a mean-field microkinetic model on r2SCAN+rVV10//rev-vdW-DF2 (worse than guessing on published processes) predicts that thermal ALD of Rh on Rh(211) from Rh(CH2CHCH2)(CO)2, then O2 (doses: 10 Pa for 2 s then 100 Pa for 10 s, with 5 s purges) (remark: this model missed its lab check; every site acts as a step edge in the model; the precursor already loosens a ligand as it lands; the model has no sink for the precursor's carbon, so any that stays limits growth; no sign that the precursor is stable; saturation is unsure, as dense layers rebuild the surface; the slab's lower magnetic state isn't used) has a T_max of the ALD window (temperature scan from 50 to 400 °C) of 400 °C.